Simulation summary

rhombohedral Sb2Te3 (R-3m), interstitial O / DD-RSH-CAM / dNN(O–Te) at q = 0: 1.93 Å / dNN(O–Sb) at q = -2: 2.11 Å